DFT results

Compound	Symmetry	Case	Functional	Remark	Result
gas-phase ion-pair formation e⁻ + MnCp(CO)2(NH3) → MnCp(CO)(NH3)⁻ (as loosely held pieces) + CO⁺ + e⁻	-	-	B2GP-PLYP-D3(BJ)//ωB97X-D3(BJ)	not checked against measurements; the double hybrid and the other functionals disagree	thermochemical threshold energy at 0 K 16.74 eV
β-Si3N4(0001) with 6.0 NH2 and 6.0 NH per nm²	-	C atom (in a molecule with no bond to the surface; bonded to 2 C and Si) of intact adsorbed SiPh(OMe)3, coverage 0.67 per nm²	r2SCAN on r2SCAN+rVV10 geometries	-	Bader charge of C (ground state) -0.75 e
HfZrO4	P21	interstitial Fe, an ordered alloy	HSE06	a lower state may be missing; less sure for a partly filled d or f shell; a charge may not be stable; the host's gap may be too narrow; this method missed its lab check	transition level above valence band (+1/0) 4.50 eV; transition level below conduction band (+1/0) 1.24 eV; transition level above valence band (0/-1) 4.68 eV; transition level below conduction band (0/-1) 1.06 eV
H-terminated Si(100)-(2×1) (one H per dimer atom)	-	etch step (*Si)2(*SiH)SiF + HF(g) → (*Si)(*SiH)SiF2 + *SiH (HF breaking the Si-Si back bond; doped with P; P in place of a subsurface Si, two bonds from the site), cell area 1.18 nm²	HSE06-D3(BJ)//r2SCAN+rVV10	a state is metallic, and so sensitive to the k-mesh; for very heavy doping, and the dopant's effect is uncertain by about 0.1 eV; its electronic state is in doubt; its k-points omit Γ, so the gap may be too wide	calculated gap of the thin slab with its surface states (with the products adsorbed) 0.03 eV